Q: What does transition-state theory on rev-vdW-DF2//r2SCAN+rVV10 give for the reaction WF6 → WF5* + F* on clean Mo(110) surface (1.12 nm² cell, gas at 10 Pa) (remark: this method missed its lab check on sticking probabilities; a higher saddle may lie on the way; a lower path may exist)?
A: The log10 of the reverse rate constant in s⁻¹ at 250 °C is 4.4.